Calculated properties

formula  case  method  remark  result
amorphous InGaZnO<sub>4</sub> with a low mass density of 5.24 g cm⁻³  In atom (bonded to 6 O; 2.57 Å from the defect) at interstitial H (charge -1; as a hydroxyl; nearest metals In at 2.6 Å, In at 2.6 Å, Ga at 2.7 Å, Ga at 2.8 Å and In at 2.8 Å)  HSE06 on r2SCAN geometries  such values missed their lab check, which had only other elements; a learned potential made the glass; metals trap two of the electrons, and in HSE06 such forms are almost never as stable as charge +1; the sign means little, as η is near 1  ¹¹⁵In NMR quadrupolar coupling parameter C_Q -253 MHz
SiI<sub>3</sub>CH<sub>3</sub>* → CH<sub>3</sub>* + SiI<sub>3</sub>* on Si-terminated PtSi(011) (b < a < c)  -  harmonic transition-state theory on RPBE//rev-vdW-DF2  a pose with a barely broken bond is lower; only an estimate, as no saddle converged; further bonds break past the saddle  base-10 logarithm of the per-site reverse rate constant in s⁻¹ at 300 °C and unit coverages -9.9